{"formula": "Ge2Si7Sn5", "sg": "R3m, rhombohedral", "case": "biaxially strained by -1.6% in the (10-10) plane", "xc": "PBEsol", "E(ε) − E(0) [meV per atom]": 5.655, "average in-plane normal stress (+ tensile, − compressive) [GPa]": -2.174}
{"formula": "barium magnesium gold silicide BaMgAuSi2", "sg": "I-4m2, tetragonal", "xc": "MACE-MPA-0 (machine-learned potential)", "second-order elastic constant C44 [GPa]": 51.63, "Poisson's ratio from the Hill-averaged bulk and shear moduli": 0.246, "longitudinal acoustic velocity (polycrystalline average) [km s⁻¹]": 4.377, "polycrystalline shear wave velocity [km s⁻¹]": 2.539, "Debye temperature from elastic constants [K]": 297.7}
{"formula": "intermetallic Co5Al6", "sg": "Immm, orthorhombic", "case": "-0.8% axial strain in the [100] direction", "xc": "LDA", "calculated band gap Eg [eV]": 0.00}
{"formula": "Ag2SeSrTe", "sg": "P3m1, trigonal", "xc": "LDA", "V/N [Å³ per atom]": 24.9}
{"formula": "AlN4PZn2", "sg": "I-4, tetragonal", "xc": "r²SCAN", "mh* (harmonic average over directions) [m_0]": 1.159}
{"formula": "AlBr4Ga3S4", "sg": "Cm, monoclinic", "xc": "EV93", "electron band mass [m_0]": 0.50}
{"formula": "O2Se", "sg": "Pmc21, orthorhombic", "case": "+1.5% biaxial strain parallel to (100), zero out-of-plane strain", "xc": "r2SCAN+D4", "median of the energy distribution of optical transitions [eV]": 7.487}
{"formula": "intermetallic Mn2Pt", "sg": "P-3m1, trigonal", "case": "at 20 GPa", "xc": "BEEF-vdW", "magnetization M [μB per atom]": 1.96}